Simulation summary

1. La3Ti2N6 (I4/mmm): r2SCAN electron-phonon resistivity at 300 K 62 μΩ·cm
2. Cu3In2Al (P6/mmm): PBEsol electron-phonon resistivity at 300 K 9 μΩ·cm
3. BaNi2Al9 (P6/mmm): r2SCAN electron-phonon resistivity at 300 K 25 μΩ·cm
4. SrNi2P2 (I4/mmm): PBEsol electron-phonon resistivity at 300 K 33 μΩ·cm
5. ThCo2B2 (I4/mmm): PBEsol electron-phonon resistivity at 300 K 11 μΩ·cm
6. VRe (Pm-3m): PBEsol electron-phonon resistivity at 300 K 9 μΩ·cm
7. OsRhAl2 (I4/mmm): r2SCAN electron-phonon resistivity at 300 K 4 μΩ·cm
8. NbZn2Ga (P4/mmm): PBEsol electron-phonon resistivity at 300 K 7 μΩ·cm